Calculated properties

r2SCAN run on NaCl-type CdTe, without spin polarization finished: formation energy per atom = -0.40 eV atom⁻¹; vs measured: CdTe (zincblende, F-43m): formation enthalpy -100 kJ/mol, or -0.518 eV/atom
the RPA on the rivals' mixture (on r²SCAN's orbitals) run on Ga10ON8 in P3m1, No. 156 finished: E_RPA(compound) − E_RPA(competing phases) = 146 meV atom⁻¹
r2SCAN run on scandium niobium boride Sc2NbB5 in Cmcm, No. 63 finished: formation energy per atom = -0.88 eV atom⁻¹
r²SCAN+rVV10 run on rubidium magnesium telluride Rb2Mg3Te4 in Ibam, No. 72 finished: atomic volume = 35.5 Å^3/atom